(OH + H)/Si(100)-(2×1) (one pair per dimer, all OH on one side of the row), F atom (bonded to Si of the surface; one of 3 alike) of reacted ClF3 (split into Cl (on Si) and 3 × F (on Si)), areal coverage of 0.85 per square nanometer by PBEsol ΔSCF on r2SCAN+rVV10 geometries (remark: not checked against measurements; other products may be lower) → F 1s binding energy minus the mean 1s binding energy of the inequivalent F atoms bonded to Cl in gaseous ClF3 -3.60 eV